Simulation summary

Zn2AlO2N (#36) | r²SCAN | electronic contribution to the dielectric constant from r2SCAN 4.13
KAuHg (#62) | r²SCAN | heat of formation -0.34 eV per atom
Cu2MgSnTe4 (#121) | HSE | HSE06 hole complexity factor 1.7 | m_h* in the lightest direction (HSE06) 0.45 mₑ | HSE06 hole effective mass along the heaviest direction 0.49 mₑ | min[E_VB1(k) − E_VB2(k)] for the top two valence bands near the VBM (HSE06) 0.01 eV | assured HSE06 complexity factor for holes 1.7 | assured hole DOS mass m_dh calculated with the HSE06 hybrid functional 0.67 mₑ
Be15Ge17P32 (#81), spin-restricted | HSE | calculated band-gap energy 0.00 eV
LaNi3Ge2 (P63/mmc) | r²SCAN | magnetic moment 0.00 μB per atom
Cd11V(CN2)12 (C2/m) | B3LYP | heat of formation 0.04 eV per atom
Ni2Ga2Ge (#164) | r²SCAN | ρ 7.99 g/cm3 | energy relative to competing phases 51 meV per atom | atomisation energy per atom 4.08 eV per atom | density of states at the Fermi level 0.27 per eV per atom
Sc3AsTe (#11), (10-1) surface plane | r²SCAN+rVV10 | γ_surf 0.91 J/m2
Ta6CN2 (#162), Be interstitial (Be(i)) | r²SCAN | binding energy of a single interstitial Be atom -1.82 eV | relaxation volume of one Be interstitial 6.6 Å³ | net spin moment change of the simulation cell after inserting one beryllium atom 0.00 μB
Bi5Ir2O12 (#12), compare: mixture | BEEF-vdW against the same mixture relaxed again | BEEF-vdW decomposition energy ΔE_d (compound minus competing-phase mixture) 20 meV per atom
Au2TlBi2 (P4/nmm), (111) surface | r²SCAN+rVV10 (remark: perhaps lowered by a distortion) | γ_surf 0.47 J/m2
Cd3BeSe4 (P-43m) | G0W0 with spin-orbit coupling | calculated band-gap energy 2.27 eV
BiMgO3 (#146) | r²SCAN | heat of formation -1.78 eV per atom
Sc5Te4 (#87), (110) surface plane | r²SCAN | work function φ 3.30 eV
Ag8Zn4Sc3MoF28 (Pm) | r²SCAN (remark: the magnetic order is undecided) | maximum local magnetic moment 1.70 μB | μ_0M_s 0.06 T | magnetic energy difference ΔE = E_other − E_FM (lowest-energy other order) 0.0 meV per magnetic atom
Mg14FeSnSi8O32 (P-1) | r²SCANh | calculated band gap including spin-orbit coupling 2.92 eV | ρ 3.51 g/cm3 | energy relative to competing phases 55 meV per atom
TaV2C (#20), neutral C vacancy defect (Va(C)) | r²SCAN | ΔM_tot per vacancy 0.00 μB
NaScGe2O6 pyroxene | TASK | calculated E_g^dir − E_g (TASK) 0.05 eV
Ba5Ru2O10 (P63/mmc) | r²SCAN | elongation of the equilibrium crystal shape 1.15 | Wulff shape flatness 1 | area fraction of the dominant facet family in the Wulff shape 74 % | Wulff-shape surface energy Σγ_hkl A_hkl/ΣA_hkl 0.68 J/m2 | formation energy at a particle size of 5 nm -2.257 eV per atom | Wulff shape sphericity Ψ 0.91
Ba3V2O3S4 (P63) | r²SCAN (remark: the magnetic order is undecided) | maximum local magnetic moment 1.75 μB | μ_0M_s 0.09 T | magnetic energy difference ΔE = E_other − E_FM (lowest-energy other order) 0.0 meV per magnetic atom
Sm3Hg5In (#193), (10-10) surface plane | RPBE | RPBE ΔE_ads(*H) -0.28 eV
HfMn6Ga2Sn4 (P6/mmm), (0001) surface | RPBE | RPBE ΔE_ads(*N) -0.51 eV
Ti3Mn (#225) | r²SCAN | V/N 16.5 Å^3/atom
monoclinic NaSbS2 (C2/c) | r²SCAN | splitting between the lowest and next conduction bands at the conduction band minimum 0.10 eV | minimum VB1–VB2 splitting over states near the VBM 0.77 eV | smallest principal effective mass of holes 0.28 mₑ | maximum eigenvalue of the hole effective-mass tensor 0.88 mₑ | magnitude of the exchange splitting of the valence band edge 0.00 eV | splitting between the top two valence bands at the VBM 0.85 eV
TiS2 (#166) | HSE06 with spin-orbit coupling | calculated band-gap energy 0.61 eV [expt.: TiS2 (C6 (CdI2 type), P-3m1): optical gap 0.7 eV (298 K, near-stoichiometric, slightly Ti-rich)]
GaNbO4 (#65) | r²SCAN | ρ 5.76 g/cm3 | energy relative to competing phases 36 meV per atom | atomisation energy per atom 5.97 eV per atom
Li2BaGa3 (#63) | r²SCAN | magnetic moment 0.00 μB per atom
CdSiN2 (#33), substitutional S impurity at the Si site (SSi) | a hydrogen-like model (on r²SCAN's band mass) (remark: a hydrogen-like estimate) | HSE06 trap depth of the deepest defect level, relative to the nearest band edge 0.16 eV
Ca8In16O31Se (#160) | r²SCANh | heat of formation -2.20 eV per atom
cubic perovskite CsMgF3 | r²SCAN+U, scaled to measurement | photoluminescence (PL) emission energy of divalent manganese from r2SCAN with a Hubbard U correction 2.25 eV
Zr9VO20 (#1) | r²SCAN+U | V/N 11.6 Å^3/atom
Ba5Bi2O2 (#62) | r²SCAN | rigidity modulus 15 GPa | tensile modulus 39 GPa